Calculated properties

DFT (PBEsol) run on Fe1 I1 O6 Rb1 in P312, No. 149, O_{i}^0 defect, supercell size: 27 atoms finished: theoretical energy gap between occupied and unoccupied states = 0.000 eV
optB88-vdW run on Mo2 Te6 W1 in P-6m2, No. 187, v_{Te}^0 defect (site 1 of 3), supercell size: 36 atoms finished: theoretical energy gap between occupied and unoccupied states = 0.153 eV
AM05 run on Hg4 Se3 Te1 in Pmn2_1, No. 31 finished: theoretical energy gap between occupied and unoccupied states = 0.000 eV
BEEF-vdW run on Ag2 In2 O3 S1 in Pm, No. 6, v_{Ag}^0 defect (next to 1 O and 1 S), supercell size: 32 atoms finished: theoretical energy gap between occupied and unoccupied states = 0.000 eV
DFT (r2SCAN) run on Au1 Cu1 In2 Te4 in I-4, No. 82, Cd_{In} defect (site 1 of 2), doped with 25% cadmium finished: theoretical energy gap between occupied and unoccupied states = 0.000 eV
DFT (r2SCAN) run on TaRhCuGa in F-43m, neutral Ta-on-Ga antisite, 32-atom cell finished: theoretical energy gap between occupied and unoccupied states = 0.000 eV
vdW-DF3-opt2 run on Ba3 S7 Ti2 in I4/mmm, No. 139 finished: theoretical energy gap between occupied and unoccupied states = 0.000 eV
HISS run on F1 O4 P1 V1 in C2/c, No. 15, Va_{V}^0 defect, supercell size: 28 atoms finished: theoretical energy gap between occupied and unoccupied states = 0.281 eV, net spin magnetisation per cell = 1 μB, highest spin magnetic moment among all atomic sites = 0.352 μB
DD-RSH-CAM run on H6 Li4 Ru1 in R-3c, No. 167, v_{Li}^0 defect (6-fold site), supercell size: 44 atoms finished: theoretical energy gap between occupied and unoccupied states = 2.439 eV, net spin magnetisation per cell = 1 μB, highest spin magnetic moment among all atomic sites = 0.472 μB
LC-ωPBE run on O5 Si1 Sr3 in P4/ncc, No. 130, Sb_{Si} defect, 1-in-4 replacement finished: theoretical energy gap between occupied and unoccupied states = 7.170 eV, net spin magnetisation per cell = 1 μB, highest spin magnetic moment among all atomic sites = 0.219 μB
vdW-DF-cx run on epsilon-GaSe, Bi_{Ga} defect (site 1 of 2), doped with 25% bismuth finished: theoretical energy gap between occupied and unoccupied states = 0.000 eV
MS-B86bl run on Cu2ZnGeTe4 in I-42m, Pt substituting for Cu, 1 in 10 finished: theoretical energy gap between occupied and unoccupied states = 0.000 eV